When the PZO(110) surface in P2$_1$/c, No. 14 (8.7 Å film) is calculated with HSE06, the mean distance to the nearest neighbour is 2.075 Å, the distance between the film's outermost nuclei is 8.024 Å and the shortest distance between two atoms is 1.907 Å.
We ran PBEsol on the L12 VCo$_3$(311) surface (4.2 Å film) (remark: doubtful: the cells may differ in a second way, such as a distortion that only some of them made, so their differences needn't come from the stated change) and found that its mean distance to the nearest neighbour is 2.270 Å, its distance between the film's outermost nuclei is 3.141 Å and its shortest distance between two atoms is 2.180 Å.